Calculated properties

C10H6B2F4N4 in C2/m was studied in rMS-RPBEl, where its electron effective mass equals 3.49 m_0.

AlB₂N₃ in C2/m, monoclinic (under 0.5 GPa) was studied in rev-vdW-DF2, where its average volume per atom equals 10.2 Å^3/atom.

SrSnTi2O6 in R3 was studied in r2SCAN, where its average volume per atom equals 14.3 Å^3/atom.

Within HSE06, TiRuAl₂ in F-43m, cubic ((111) in-plane biaxial strain of +2.25%, no out-of-plane cell relaxation) is found to have an average distance from each atom to its closest neighbor of 2.628 Å, a min. Ti–1NN distance of 2.616 Å and a maximum distance from Ti to its first-shell neighbors of 2.697 Å.

Within PET-MAD-S 1.6 (machine-learned potential), Ag₆ZnGa in P4/mmm, tetragonal is found to have a ΔHf of 0.01 eV atom⁻¹.

Ag₄CrNi₃O₈ in R-3m, rhombohedral was studied in r2SCAN, where its net magnetization equals 0.38 μB per atom.

Within HSE06, NaCuCdS₂ in P3m1, trigonal is found to have an average volume per atom of 20.4 Å^3/atom.

Sr₄Hf₄O₁₁ in Amm2, orthorhombic (constrained to the Sr₄Ti₄O₁₁ lattice) was studied in PBEsol, where its spectral reflectance at 589 nm equals 14.87 %, its n at 589 nm equals 2.243, its extinction coefficient at 589 nm equals 0.149, its n at 193 nm equals 2.637 and its extinction coefficient at 193 nm equals 0.916.

Within r2SCAN, ordered In₁.₅Al₀.₅O₃ in Cmc2₁, orthorhombic (constrained to the Lu₃AlO₆ lattice) is found to have an electron effective mass of 0.20 m_0.

Within r2SCAN, NiPdPb₂O₈ in Imm2, orthorhombic is found to have a ρ_calc of 8.269 g/cm³, an average distance from each atom to its closest neighbor of 1.950 Å, a lattice parameter a of 6.618 Å, a unit-cell edge length b of 6.655 Å, a lattice constant c of 6.452 Å and an average Pb-site bond length (6 nearest neighbors) of 2.138 Å.

ordered Sc₀.₂₅Ga₀.₅Al₀.₂₅N in Pm, monoclinic (under 4 GPa) was studied in PBE0, where its computed direct band gap equals 4.880 eV.

ordered RbMg₀.₅Hg₀.₅F₃ in Fm-3m, cubic was studied in r2SCAN, where its G_VRH equals 27.06 GPa, its VRH Young's modulus equals 71.83 GPa, its elastic stiffness c11 equals 115.0 GPa, its elastic stiffness c12 equals 46.55 GPa and its elastic stiffness c44 equals 23.10 GPa.

ordered Ta₀.₈Nb₀.₂C in I4/m, tetragonal was studied in r2SCAN, where its ρ_calc equals 13.07 g/cm³, its average distance from each atom to its closest neighbor equals 2.223 Å, its lattice parameter a equals 7.069 Å, its lattice constant c equals 4.457 Å and its average Ta-site bond length (6 nearest neighbors) equals 2.230 Å.

NbW3S3Se5 in P3m1 was studied in r2SCAN-L, where its N(E) within ~0.4 eV of EF equals 0.257 states/eV per atom.

V3Mo5 in P4/mmm was studied in MGGAC, where its spectral reflectance at 589 nm equals 59.19 %, its n at 589 nm equals 3.856, its extinction coefficient at 589 nm equals 3.770, its n at 193 nm equals 0.824 and its extinction coefficient at 193 nm equals 3.003.

Within PBEsol, Zn4Sn2SeTe5 in P3m1 is found to have a ΔHf of -0.24 eV atom⁻¹.